We ran r2SCAN meta-GGA on Ca2AgAl7 (#99) and found that its elastic constant C11 is 108 GPa, its elastic constant C12 is 47.6 GPa, its elastic constant C13 is 34.9 GPa, its elastic constant C33 is 151 GPa, its elastic constant C44 is 49.7 GPa and its elastic constant C66 is 40.4 GPa. We ran r2SCAN+U shifted to the HSE06 gap on chromium niobate (#13) and found that its n_∞ is 2.31, its electronic part of the relative permittivity (ε_el) is 5.33, its index of refraction at 589 nm is 2.39, its birefringence in the long-wavelength limit is 0.106, its birefringence (λ = 589 nm) is 0.117 and its V-number is 22. When BaEuSiS4 (#11) is calculated with r2SCAN+rVV10, the enthalpy of formation is -1.87 eV atom⁻¹. We ran r2SCAN meta-GGA on ScGeSi (Cmcm) and found that its mean Bader atomic volume of scandium is 11.0 Å3, its mean Bader atomic volume of germanium is 20.8 Å3 and its mean Bader atomic volume of silicon is 21.3 Å3. When BiPtSbO6 (#163) is calculated with r2SCAN meta-GGA, the average partial charge on bismuth by Bader partitioning is 2.12 e, the average partial charge on platinum by Bader partitioning is 1.64 e, the average partial charge on antimony by Bader partitioning is 3.01 e and the average partial charge on oxygen by Bader partitioning is -1.13 e. We ran r2SCAN+rVV10 on ScInSnF6 (P3m1) and found that its shear modulus μ is 13.2 GPa, its elastic modulus (E) is 33.0 GPa, its ν is 0.25, its calculated density is 4.37 g/cm3, its K is 16.9 GPa and its Ranganathan–Ostoja-Starzewski anisotropy index is 1.4. When Ba6Sr2Pt (Fm-3m) is calculated with r2SCAN meta-GGA, the mean atomic volume is 58.5 Å³/atom. We ran r2SCAN meta-GGA on Li3PaU2S6 (#12) and found that its average partial charge on lithium by Bader partitioning is 0.91 e, its average partial charge on protactinium by Bader partitioning is 2.02 e, its average partial charge on uranium by Bader partitioning is 1.79 e and its average partial charge on sulfur by Bader partitioning is -1.39 e.